[r²SCAN] V6C2N(11-22) (P-31m): surface energy = 3.27 J/m2
[r2SCAN+rVV10] Y8CN3 (R-3m), (01-12) surface: surface energy = 1.17 J/m2
[r2SCAN+rVV10] Cu2ZnGeTe2S2(31-1) (C2) (remark: may be polar): surface energy = 0.58 J/m2
[r2SCAN+rVV10] vaterite-type ErBO3(010) (C2/c): surface energy = 1.15 J/m2